Simulation summary

* Cu4TiS4 [I-42m, no. 121], bands: hse06, direction: fastest, kelvin: 300, field: 100, length: 50, mass: 2: ensemble Monte Carlo (on r²SCAN's valleys corrected by HSE06, with an input set by hand) (remark: with an input chosen by hand, with imaginary phonons left out) longitudinal electron mobility (∥ E, Monte Carlo) 16 cm²/(V s)
* brannerite-type zinc metavanadate: ensemble Monte Carlo (on r²SCAN's valleys corrected by HSE06) (remark: with couplings borrowed from higher states) longitudinal electron mobility (∥ E, Monte Carlo) 6 cm²/(V s), average energy per electron in an electric field of 300 kV/cm 0.042 eV, average electron velocity over the first 50 nm at 300 kV/cm 0.145 10⁷ cm/s, electron v_d (300 kV/cm) 0.15 10⁷ cm/s